DFT results

compound & symmetry & case & theory & remark & result \\
\hline
Ca2Cu3O5 & Cmmm & - & WC & - & volume 11.7 Å³/atom \\
Rb₂RuCl₅Br & #107 & (100) slab, 14.1 Å film & r2SCAN & doubtful: the reference from which the result counts may be unsound & surface energy 0.09 J/m2 \\
Ba₃TiFe₂O₉ & #164 & neutral Fe vacancy, 30-atom cell & LDA+U & doubtful: the moment doesn't fit the electron count, so bands are partly filled on this k-mesh & net spin moment of the cell 9.875 μB; largest spin moment on one atom 2.851 μB \\
ordered In₀.₁₂₅Ga₀.₈₇₅N & #6 & Mg-for-Ga substitution (site 2 of 7), 1 in 14 & vdW-DF & - & calculated widest gap near the Fermi level 1.698 eV; calculated gap between filled and empty levels 0.000 eV \\
ordered In₀.₈Ga₀.₂P₀.₄As₀.₆ & #1 & Sn-for-P substitution (next to 1 Ga and 3 In), 1 in 6 & HSE06 & doubtful: it includes the strain energy of another functional's geometry & substitution energy 2.00 eV \\
Y₆AsBi₅ & #12 & - & r2SCAN & - & volume 30.4 Å³/atom \\
La₂Y₂O & #123 & neutral Y on the La site, 30-atom cell & HSE03 & - & density of states within about 0.4 eV of the Fermi level 0.866 states/eV per atom \\
bismuth indate (BiInO₃) & #161 & Ge-for-Bi substitution, 1 in 8 & SOGGA & doubtful: it includes the strain energy of another functional's geometry & substitution energy 1.09 eV \\
Fe₅Ga & #65 & (100) slab, 3.9 Å film & HSE06 & - & density of states within about 0.2 eV of the Fermi level 0.292 states/eV per atom; spin polarisation near the Fermi level -14.66 %; largest spin moment on one atom 3.264 μB \\
MnGa₄ & #229 & Pt-for-Ga substitution, 1 in 32 & LDA & - & density of states within about 0.4 eV of the Fermi level 0.408 states/eV per atom; net spin moment of the cell 0.000 μB; largest spin moment on one atom 0.538 μB \\
NiCl2 & P63mc & sheet, 3 layers & LDA & - & hole mass (harmonic mean over directions) 0.808 m_e; largest spin moment on one atom 1.354 μB \\
Sr₂MgAu₃Al₄ & #115 & neutral Al vacancy (site 2 of 3), 30-atom cell & r2SCAN & - & mean outward shift of the defect site's first shell of neighbours 0.038 Å; largest shift of a host atom 0.188 Å \\
Cu₂HgSiS₄ & #31 & In-for-Hg substitution, 1 in 4 & SCAN & doubtful: it includes the strain energy of another functional's geometry & substitution energy -0.04 eV \\
double perovskite strontium aluminum tantalate & #225 & vanadium-for-Al substitution, 1 in 4 & r2SCAN & - & lattice constant a 7.822 Å; mean distance from the doped site to its 6 nearest neighbours 1.956 Å; change in volume per atom 1.357 % \\
lead dichloride (PbCl₂) & #225 & neutral Cl self-interstitial, 24-atom cell, Pb-rich & MS0 & doubtful: it includes the strain energy of another functional's geometry & defect formation energy 2.63 eV \\
ordered ZnSe₀.₁₂₅Te₀.₈₇₅ & #25 & - & PBEsol & - & calculated band gap 1.01 eV \\
Cu₂InMnSe₄ & #121 & Ni-for-Mn substitution, 1 in 4 & r2SCAN+rVV10 & doubtful: it includes the strain energy of another functional's geometry & substitution energy 1.49 eV \\
MgHf2C & R-3m & - & MVS & - & density of states within about 0.4 eV of the Fermi level 0.371 states/eV per atom \\
MgYHgIn & Imm2 & - & PBEsol & - & density of states within about 0.4 eV of the Fermi level 0.327 states/eV per atom \\
BaCuSi & #187 & (112̄0) slab, 6.2 Å film & r2SCAN & - & mean distance to the nearest neighbour 2.632 Å; distance between the film's outermost nuclei 4.416 Å; shortest distance between two atoms 2.241 Å \\
MgZr₃N & #221 & neutral Mg vacancy, 35-atom cell, from the pure elements & HSE06 & doubtful: it includes the strain energy of another functional's geometry & defect formation energy 3.01 eV \\
Hf₆In₂N & #164 & (0001) slab, 10.2 Å film & LDA & doubtful: it includes the strain energy of another functional's geometry & surface energy 1.99 J/m2 \\
Zr₃O₂ & #167 & - & r2SCAN-L & - & density of states within about 0.2 eV of the Fermi level 0.216 states/eV per atom \\
RuAl₂ & #70 & - & HSE12 & - & calculated smallest direct gap 1.922 eV \\